crystal, case, method, remark, initial-state O 1s core-level binding energy shift relative to the O average in the defect-free film [eV], initial-state O 1s core-level shift (CLS) from the same atom's binding energy in the pristine structure [eV]
"amorphous multicomponent oxide with In, Ga and Zn cations in a mole ratio of 2:1:1", "O atom (bonded to 4 In; 3.69 Å from the defect) at interstitial H (charge -1; as a hydroxyl; nearest metals Zn at 2.6 Å, In at 2.7 Å, In at 3.0 Å, In at 3.1 Å and In at 3.1 Å)", DFT (r2SCAN), "not checked against measurements; a learned potential made the glass; metals trap two of the electrons, and in HSE06 such forms are almost never as stable as charge +1; includes a lasting rearrangement of the glass; without the cell's charged background, about 0.2 eV higher per unit of positive charge; with the core hole its sign may differ", 0.54, -0.21
amorphous Ga-Zn oxide (Ga:Zn = 1:5), "O atom (bonded to 4 Zn; 2.87 Å from the defect) at interstitial H (charge -1; as H on metal; nearest metals Zn at 1.6 Å, Zn at 1.7 Å, Zn at 2.7 Å, Zn at 2.9 Å and Zn at 3.0 Å)", DFT (r2SCAN), "not checked against measurements; a learned potential made the glass; usually not the lowest form at this charge; includes a lasting rearrangement of the glass; without the cell's charged background, about 0.2 eV higher per unit of positive charge; with the core hole its sign may differ", -0.94, -0.52
"amorphous multicomponent oxide with In, Ga and Zn cations in a mole ratio of 1:2:1", "O atom (bonded to 2 Ga and 1 Zn; 3.06 Å from the defect) at an O vacancy (charge 0; the missing O was bonded to 2 Ga and 1 Zn; nearest metals Zn at 1.6 Å, Ga at 1.7 Å, Ga at 2.3 Å, Ga at 2.8 Å and Zn at 3.7 Å)", DFT (r2SCAN), not checked against measurements; a learned potential made the glass; with the core hole its sign may differ, -0.23, -0.03
amorphous indium zinc oxide with an atomic In:Zn ratio of 1:1, "O atom (bonded to 3 In and 1 Zn; 2.71 Å from the defect) at an O vacancy holding two H (charge 0; as two H on metals; the missing O was bonded to 3 In; nearest metals In at 1.9 Å, In at 2.3 Å, In at 2.4 Å, Zn at 3.2 Å and Zn at 3.3 Å)", DFT (r2SCAN), not checked against measurements; a learned potential made the glass; includes a lasting rearrangement of the glass; with the core hole its sign may differ, -0.11, -0.26
amorphous gallium zinc oxide with an atomic Ga:Zn ratio of 1:2, "O atom (bonded to 1 Ga and 3 Zn; 2.93 Å from the defect) at an O vacancy holding two H (charge +2; as one H on metal and a hydroxyl; the missing O was bonded to 1 Ga and 3 Zn; nearest metals Zn at 1.7 Å, Zn at 2.0 Å, Zn at 2.9 Å, Ga at 3.0 Å and Zn at 3.1 Å)", DFT (r2SCAN), "not checked against measurements; a learned potential made the glass; includes a lasting rearrangement of the glass; without the cell's charged background, about 0.2 eV higher per unit of positive charge; with the core hole its sign may differ", 0.10, 0.09
"amorphous multicomponent oxide with In, Ga and Zn cations in a mole ratio of 5:1:3", "O atom (bonded to 3 In; 3.57 Å from the defect) at an O vacancy holding one H (charge -1; as H on metal; the missing O was bonded to 3 In and 1 Zn; nearest metals In at 1.6 Å, In at 2.0 Å, Zn at 2.1 Å, In at 2.7 Å and In at 3.4 Å)", DFT (r2SCAN), "not checked against measurements; a learned potential made the glass; it may ionize in a larger cell; metals trap two of the electrons, and in HSE06 such forms are almost never as stable as charge +1; without the cell's charged background, about 0.2 eV higher per unit of positive charge; with the core hole its sign may differ", -0.11, -0.07
"amorphous multicomponent oxide with In, Ga and Zn cations in a mole ratio of 10:1:1", "O atom (bonded to 2 In, 1 Ga and 1 Zn; 2.91 Å from the defect) at an O vacancy holding one H (charge -1; as H on metal; the missing O was bonded to 2 In and 1 Ga; nearest metals In at 1.6 Å, In at 2.1 Å, Ga at 2.4 Å, Zn at 3.6 Å and In at 3.9 Å)", DFT (r2SCAN), "not checked against measurements; a learned potential made the glass; it may ionize in a larger cell; metals trap two of the electrons, and in HSE06 such forms are almost never as stable as charge +1; without the cell's charged background, about 0.2 eV higher per unit of positive charge; with the core hole its sign may differ", 0.34, -0.25
"amorphous multicomponent oxide with In, Ga and Zn cations in a mole ratio of 2:1:3", "O atom (bonded to 2 In and 1 Zn; 3.01 Å from the defect) at interstitial H (charge -1; as H on metal; nearest metals Zn at 1.6 Å, In at 1.9 Å, In at 3.1 Å, In at 3.3 Å and Zn at 3.5 Å)", DFT (r2SCAN), "not checked against measurements; a learned potential made the glass; usually not the lowest form at this charge; without the cell's charged background, about 0.2 eV higher per unit of positive charge; with the core hole its sign may differ", -0.68, -0.16
amorphous indium gallium oxide with an atomic In:Ga ratio of 1:2, "O atom (bonded to 2 In and 2 Ga; 2.83 Å from the defect) at interstitial H (charge +1; as a hydroxyl; nearest metals In at 2.5 Å, In at 2.5 Å, In at 2.7 Å, Ga at 2.7 Å and Ga at 2.7 Å)", DFT (r2SCAN), "not checked against measurements; a learned potential made the glass; without the cell's charged background, about 0.2 eV higher per unit of positive charge; with the core hole its sign may differ", -0.26, 0.05
amorphous In-Ga-Zn oxide (In:Ga:Zn = 1:3:6), "O atom (bonded to 1 Ga and 3 Zn; 2.81 Å from the defect) at an O vacancy with one H 2.9 Å away (charge -1; as H on metal; the missing O was bonded to 1 Ga and 3 Zn; the metals nearest to the vacant site are Zn at 1.7 Å, Ga at 1.7 Å, Zn at 1.7 Å, Zn at 2.6 Å and Zn at 2.9 Å)", DFT (r2SCAN), "not checked against measurements; a learned potential made the glass; metals trap two of the electrons, and in HSE06 such forms are almost never as stable as charge +1; without the cell's charged background, about 0.2 eV higher per unit of positive charge; with the core hole its sign may differ", 0.02, -0.05
amorphous indium zinc oxide with an atomic In:Zn ratio of 1:5, "O atom (bonded to 1 In and 3 Zn; 3.61 Å from the defect) at interstitial H (charge -1; as a hydroxyl; nearest metals Zn at 2.4 Å, Zn at 2.4 Å, Zn at 2.7 Å, Zn at 2.7 Å and Zn at 3.0 Å)", DFT (r2SCAN), "not checked against measurements; a learned potential made the glass; it may ionize in a larger cell; metals trap two of the electrons, and in HSE06 such forms are almost never as stable as charge +1; includes a lasting rearrangement of the glass; without the cell's charged background, about 0.2 eV higher per unit of positive charge; with the core hole its sign may differ", 0.33, -0.13
amorphous In-Zn oxide (In:Zn = 2:1), "O atom (bonded to 2 In and 2 Zn; 3.57 Å from the defect) at interstitial H (charge +1; as a hydroxyl; nearest metals Zn at 2.4 Å, In at 2.6 Å, In at 2.8 Å, In at 2.9 Å and In at 3.0 Å)", DFT (r2SCAN), "not checked against measurements; a learned potential made the glass; the structure isn't a minimum in HSE06; without the cell's charged background, about 0.2 eV higher per unit of positive charge; with the core hole its sign may differ", 0.50, 0.21